Computed values

| Formula | Space group | Case | Theory | Remark | Result | measured |
|---|---|---|---|---|---|---|
| corundum (alumina) | - | substitutional carbon impurity at the aluminum site | r2SCAN with HSE06 band edges | an unsure finite-size correction; the host's gap may be too narrow; this method missed its lab check | transition level above valence band (-4/-5) 6.86 eV; transition level below conduction band (-4/-5) 1.25 eV | - |
| vacancy of In beside a vacancy of Se in free-standing monolayer InSe | - | - | HSE06 | such values missed their lab check | transition level above valence band (+1/0) 1.09 eV; transition level below conduction band (+1/0) 1.18 eV; transition level relative to the vacuum level (+1/0) -5.34 eV; transition level above valence band (0/-1) 1.23 eV; transition level below conduction band (0/-1) 1.04 eV; transition level relative to the vacuum level (0/-1) -5.20 eV | - |
| monoclinic hafnium oxide | - | substitutional phosphorus impurity at the oxygen site, O site with 3 Hf ligands, mean bond length 2.08 Å, net spin moment 0 μB when the charge is +3 and 1 μB when it is +2, metastable geometry at charge +3 | r2SCAN | it has rearranged away from the named sites; one charge is never the lowest (negative U); this method missed its lab check | transition level above valence band (+3/+2) 2.17 eV; transition level below conduction band (+3/+2) 2.42 eV | - |
| t-zirconia | - | substitutional hafnium impurity at the zirconium site | DD-RSH-CAM | spin-orbit coupling matters here, and is left out; less sure for a partly filled d or f shell; the carriers may be the host's own; a charge may not be stable | transition level above valence band (+2/0) 2.02 eV; transition level below conduction band (+2/0) 4.65 eV | - |
| zinc-blende GeSi | F-43m, cubic | substitutional lanthanum impurity at the germanium site | DD-RSH-CAM | not converged with the cell's size; less sure for a partly filled d or f shell; a charge may not be stable; this method missed its lab check | transition level above valence band (+1/0) 0.29 eV; transition level below conduction band (+1/0) 0.72 eV; transition level above valence band (0/-1) 0.40 eV; transition level below conduction band (0/-1) 0.61 eV | - |
| wurtzite gallium nitride | - | substitutional titanium impurity at the gallium site, most stable configuration of each charge state | HSEsol | not checked against measurements | transition level above valence band (+1/0) 3.03 eV; pressure coefficient of the transition level's height above the valence band (+1/0) 10 meV/GPa; pressure coefficient of the transition level's depth below the conduction band (+1/0) 27 meV/GPa | - |
| 3C-silicon carbide | F-43m, cubic | vacant silicon site, most stable configuration of each charge state | HSE06 | the same atoms are lower as another defect; the spin is unsure; not checked against measurements | transition level above valence band (+1/0) 0.09 eV; pressure coefficient of the transition level's height above the valence band (+1/0) 1 meV/GPa; pressure coefficient of the transition level's depth below the conduction band (+1/0) -4 meV/GPa | - |
| alpha-silicon nitride | P31c, trigonal | zinc interstitial | G₀W₀@r2SCAN + r2SCAN relaxation energies | a lower state may be missing; the guest may have taken a host atom's site; an unsure finite-size correction; the host's gap may be too narrow; not converged with the cell's size; not checked against measurements | transition level above valence band (0/-3) 5.94 eV | - |
| anatase TiO2 | I41/amd | interstitial Mn | HSE06 | a lower state may be missing; less sure for a partly filled d or f shell; an unsure finite-size correction; the carriers may be the host's own; a charge may not be stable; the host's gap is unsure; this method missed its lab check | transition level above valence band (+7/+4) 0.81 eV; transition level below conduction band (+7/+4) 2.88 eV | - |
| S vacancy (V_S) in a free-standing puckered GeS monolayer | - | - | rev-vdW-DF2 | an unsure charge correction; its spin or shape changed in this method; such values missed their lab check | transition level above valence band (+2/+1) -0.45 eV; transition level below conduction band (+2/+1) 2.11 eV; transition level relative to the vacuum level (+2/+1) -5.61 eV | - |
| Y atom occupying the N lattice site of a freestanding h-BN single layer | - | - | r2SCAN+rVV10 | the same atoms are lower as another defect; such values missed their lab check | transition level above valence band (+1/0) 1.63 eV; transition level relative to the vacuum level (+1/0) -4.42 eV | - |
| an adatom of Cl on free-standing monolayer phosphorene | - | - | HSE06 | such values missed their lab check | transition level above valence band (+1/0) 0.27 eV; transition level below conduction band (+1/0) 1.33 eV; transition level relative to the vacuum level (+1/0) -5.19 eV; transition level above valence band (0/-1) 1.15 eV; transition level below conduction band (0/-1) 0.45 eV; transition level relative to the vacuum level (0/-1) -4.31 eV | - |
| free-standing BiOCl monolayer with In at the Bi site | - | - | HSE06 | no stable state was found at the charge between them; such values missed their lab check | transition level above valence band (+2/0) 0.32 eV; transition level below conduction band (+2/0) 3.45 eV; transition level relative to the vacuum level (+2/0) -7.86 eV | - |
| Ta_Mo+V_S defect complex in free-standing 2H-MoS2 single layer | - | - | r2SCAN+rVV10 | such values missed their lab check | transition level above valence band (+1/0) -0.26 eV; transition level below conduction band (+1/0) 2.03 eV; transition level relative to the vacuum level (+1/0) -6.42 eV; transition level above valence band (0/-1) 0.64 eV; transition level below conduction band (0/-1) 1.13 eV; transition level relative to the vacuum level (0/-1) -5.52 eV | - |
| monoclinic IGZO | P2/m, monoclinic | complex of a vacant oxygen site and a substitutional aluminum impurity at the gallium site, no cation disorder, O site with first shell of 1 Ga + 3 In at mean distance 2.15 Å, net spin moment 0 μB in charge state +2 and 1 μB in charge state +1 | DD-r2SCAN | one charge is never the lowest (negative U); the pair isn't bound at some charges | transition level above valence band (+2/+1) 3.48 eV; transition level below conduction band (+2/+1) 0.61 eV | - |
| cubic Y2O3 | Ia-3 | Si on O's site | G₀W₀@r2SCAN + r2SCAN relaxation energies | the host's gap may be too narrow; not converged with the cell's size; not checked against measurements | transition level above valence band (0/-2) 5.17 eV | - |
| orthorhombic disilicon dinitride oxide | Cmc21, orthorhombic | substitutional arsenic impurity at the nitrogen site | G₀W₀@r2SCAN + r2SCAN relaxation energies | an unsure finite-size correction; the host's gap may be too narrow; not converged with the cell's size; not checked against measurements | transition level above valence band (+2/+1) 0.99 eV | - |
| an adatom of Sn on free-standing monolayer GaS | - | - | dielectric-dependent range-separated hybrid r2SCAN | such values missed their lab check | transition level above valence band (+2/+1) 0.81 eV; transition level below conduction band (+2/+1) 3.49 eV; transition level relative to the vacuum level (+2/+1) -6.53 eV; transition level above valence band (+1/0) 2.37 eV; transition level below conduction band (+1/0) 1.92 eV; transition level relative to the vacuum level (+1/0) -4.97 eV | - |
| OH on Se's site in free-standing monolayer 1T-ZrSe2 | - | - | dielectric-dependent range-separated hybrid r2SCAN | depends on the cell's size; one charge is never the lowest in HSE06 (negative U); such values missed their lab check | transition level above valence band (0/-1) 1.06 eV; transition level below conduction band (0/-1) 0.76 eV; transition level relative to the vacuum level (0/-1) -5.43 eV | - |
| B-Ta2O5 | C2/c | interstitial Pt | HSE06 | a lower state may be missing; spin-orbit coupling matters here, and is left out; less sure for a partly filled d or f shell; the host's gap is unsure; this method missed its lab check | transition level above valence band (+4/+2) 2.62 eV; transition level below conduction band (+4/+2) 2.14 eV; transition level above valence band (+2/0) 2.89 eV; transition level below conduction band (+2/0) 1.87 eV | - |
| germanium-I | - | substitutional sulfur | G₀W₀@r2SCAN + r2SCAN relaxation energies | an unsure finite-size correction; spin-orbit coupling matters here, and is left out; not converged with the cell's size; not checked against measurements | transition level above valence band (+1/0) 0.56 eV | Ge (Fd-3m): defect level below the conduction band 0.3 eV (for S, donor (+/0), substitutional) |
| β-Ga2O3 | C2/m | C on O's site next to C on O's site, in its lowest form at each charge | DD-r2SCAN | its two charges lie on unlike sites or axes; not checked against measurements | transition level above valence band (+1/-1) 3.68 eV; pressure coefficient of the transition level's height above the valence band (+1/-1) 5 meV/GPa; pressure coefficient of the transition level's depth below the conduction band (+1/-1) 40 meV/GPa | - |
| 2H-tungsten disulfide | - | substitutional sodium impurity at the tungsten site | DD-RSH-CAM | - | transition level above valence band (0/-1) 0.23 eV; transition level below conduction band (0/-1) 1.39 eV; transition level above valence band (-1/-2) 1.00 eV; transition level below conduction band (-1/-2) 0.62 eV | - |
| InAl7N8 | Cm | P on In's site, an ordered alloy | r2SCAN with HSE06 band edges | the host's gap may be too narrow | transition level above valence band (+2/0) 4.02 eV; transition level below conduction band (+2/0) 0.51 eV | - |
| 2H-MoSe2 (monolayer, free-standing), defect: OH_Se | - | - | r2SCAN+rVV10 | such values missed their lab check | transition level above valence band (+1/0) 1.10 eV; transition level below conduction band (+1/0) 0.47 eV; transition level relative to the vacuum level (+1/0) -4.48 eV | - |
| In adatom defect on a suspended 1T-SnS2 monolayer | - | - | HSE06 | depends on the cell's size; the carrier is lower when delocalised; such values missed their lab check | transition level above valence band (0/-1) 2.74 eV; transition level below conduction band (0/-1) -0.22 eV; transition level relative to the vacuum level (0/-1) -4.70 eV | - |
| monoclinic arsenic triselenide | C2/m, monoclinic | aluminum interstitial | r2SCAN+rVV10 with HSE06 band edges | a lower state may be missing; a charge may not be stable; this method missed its lab check | transition level above valence band (+3/+1) 0.19 eV; transition level below conduction band (+3/+1) 0.87 eV | - |
| Sb_Sn substitutional impurity in free-standing monolayer SnS with a puckered honeycomb lattice | - | - | HSE06 | such values missed their lab check | transition level above valence band (+1/-1) 1.53 eV; transition level below conduction band (+1/-1) 0.71 eV; transition level relative to the vacuum level (+1/-1) -3.68 eV | - |
| c-silicon | - | substitutional platinum, net spin moment: 0 μB for charge 0, 1 μB for charge -1 | DD-r2SCAN | the spin is unsure | transition level above valence band (0/-1) 0.86 eV; transition level below conduction band (0/-1) 0.29 eV | Si (Fd-3m): defect level above the valence band 0.34 eV (for Pt, acceptor), defect level below the conduction band 0.26 eV (for Pt, dominant acceptor, n-type) |
| Ni adatom defect on a suspended 1T-HfSe2 monolayer | - | - | r2SCAN+rVV10 + SOC | the same atoms are lower as another defect; such values missed their lab check | transition level above valence band (+1/0) -0.10 eV; transition level below conduction band (+1/0) 0.88 eV; transition level relative to the vacuum level (+1/0) -5.81 eV | - |
| single interstitial In atom in a-SiO2 | - | mean of per-cell minimum-energy sites | PBEsol on r2SCAN geometries | not checked against measurements; a learned potential made the glass | transition level above valence band (+1/0) 4.70 eV | - |
| orthorhombic HZO | Cmmm, orthorhombic | substitutional bismuth impurity at the zirconium site | DD-RSH-CAM | spin-orbit coupling matters here, and is left out; this method missed its lab check | transition level above valence band (+1/-1) 2.86 eV; transition level below conduction band (+1/-1) 3.59 eV | - |